Simulation summary

According to r²SCAN, Hf2NiP in P2_1/m (remark: −2.34 eV and −2.74 eV on other faces) has an Ead of O using r²SCAN of -2.57 eV.